KAu5Ga8 (space group P-3m1) by r²SCAN => smallest principal value of the plasma frequency tensor 0.68 eV, maximum plasma frequency over all directions 5.95 eV, root mean square Fermi velocity 8.84 10⁵ m/s, ρ × λ 19.4 10⁻¹⁶ Ω m², (ρλ)_min (best transport axis) 13.0 10⁻¹⁶ Ω m², highest ρλ among the transport axes 882.3 10⁻¹⁶ Ω m²